DFT results

Q: What does transition-state theory on optB88-vdW//r²SCAN+rVV10 give for H2O adsorbed on a full inhibitor layer of 2,2,6,6-tetramethyl-3,5-heptanedione (enol) (bound by Hthd + OH* → C11H19O2* + H2O; 1.4 per nm²) on amorphous SiO2 surface with an OH density of 4.1 nm⁻² (1.45 nm² surface unit cell) (remark: r2SCAN+rVV10 missed its lab check on layers' densities and losses; one patch of a glass that a learned potential made; the reference surface relaxed to a lower form; the slab has a lower form)?
A: The Arrhenius parameter E_a of molecular desorption at 250 °C is 0.35 eV, the log10 of the rate coefficient for molecular desorption in s⁻¹ at 150 °C is 11.2, the log10 of the rate coefficient for molecular desorption in s⁻¹ at 250 °C is 12.0, the log10 of the rate coefficient for molecular desorption in s⁻¹ at 350 °C is 12.5 and the log10 of the rate coefficient for molecular desorption in s⁻¹ at 450 °C is 12.9.